Computed values

initially clean cubic TaN(100) after adsorption of 20.8 Cl atoms per nm², in-plane supercell area: 0.77 nm2 | rev-vdW-DF2//r²SCAN+rVV10 (remark: a rebuilt layer, which a real surface needn't reach; r2SCAN+rVV10's magnetism here may be an artefact; the slab may be too thin; the starting surface has a lower form) | work function: 5.94 eV | change in work function from the unmodified surface: 2.43 eV
cubic TiN in Fm-3m, freestanding 0.75-nm-thick (110)-oriented thin film, thickness of 5 atomic planes | r2SCAN (remark: this method missed its lab check on elements' work functions) | work function: 2.94 eV
layer of N adatoms on the Si-terminated TiSi(210) surface (b < c < a setting), periodic surface cell of 0.97 square nanometres | rev-vdW-DF2 | work function (1.0 per nm²): 4.75 eV | mean Bader charge per adsorbate (1.0 per nm²): -1.70 e | work function (4.1 per nm²): 5.11 eV | mean Bader charge per adsorbate (4.1 per nm²): -1.69 e | work function (6.2 per nm²): 5.32 eV | mean Bader charge per adsorbate (6.2 per nm²): -1.71 e
orthorhombic RhSi in Pnma, isolated [010] wire in vacuum, 1.06 nm in diameter,, 20-atom Rh10Si10 repeat unit | PBEsol on rescaled r²SCAN geometries (remark: this method missed its lab check on elements' work functions; partly reconstructed from the ideal cut) | work function: 4.55 eV